Calculated properties

We ran DFT (r2SCAN) on a (10-14) slab of MgZrO3 (R-3, rhombohedral) and found that its specific surface energy is 1.1 J/m^2.
We ran DFT (r2SCAN) on a (001) slab of TiW4 (C2/m, monoclinic) and found that its specific surface energy is 3.4 J/m^2.
We ran DFT (r2SCAN) on a (10-1) slab of Ti3SnO8 (P2, monoclinic) and found that its specific surface energy is 1.4 J/m^2.
When the (102) surface of Al2SbAs (I-42d) is calculated with r2SCAN+rVV10, the specific surface energy is 0.8 J/m^2.
When a (010) slab of AlOF (Pnma, orthorhombic) is calculated with DFT (r2SCAN), the specific surface energy is 0.5 J/m^2.
We ran DFT (r2SCAN) on a (111) slab of Ta3Al2C (P4132, cubic) and found that its specific surface energy is 2.6 J/m^2.
We ran DFT (r2SCAN) on a (100) slab of L1₀-ordered AgAu and found that its specific surface energy is 1.0 J/m^2.
We ran DFT (r2SCAN) on the (310) surface of Zr4TiN5 (I4/m) and found that its specific surface energy is 1.5 J/m^2.
We ran DFT (r2SCAN) on a (31-2) slab of eta2-CuAl and found that its specific surface energy is 1.4 J/m^2.
When a (301) slab of Pm2YSi2 (P4/mbm, tetragonal) is calculated with DFT (r2SCAN), the specific surface energy is 1.3 J/m^2.
When a (100) slab of HfFe2Si2 (Pbcm, orthorhombic) is calculated with DFT (r2SCAN), the specific surface energy is 2.1 J/m^2.
When a (10-12) slab of Sc2Fe3Si (P63/mmc, hexagonal) is calculated with DFT (r2SCAN), the specific surface energy is 2.0 J/m^2.
When a (103) slab of Ca5Hg3 (I4/mcm, tetragonal) is calculated with DFT (r2SCAN), the specific surface energy is 0.6 J/m^2.
We ran DFT (r2SCAN) on a (011) slab of Y3Cu4Si4 (Immm, orthorhombic) and found that its specific surface energy is 1.6 J/m^2.
When a (221) slab of Er3AlC (Pm-3m, cubic) is calculated with DFT (r2SCAN), the specific surface energy is 1.6 J/m^2.
We ran DFT (r2SCAN) on a (10-1) slab of EuOsSi2 (P21/m, monoclinic) and found that its specific surface energy is 1.6 J/m^2.